First-principles data

We ran r2SCAN+rVV10 on cubic Cs₄HF₃ (Pm3̄m) and found that its specific heat cv at 298 K is 0.309 J/g·K.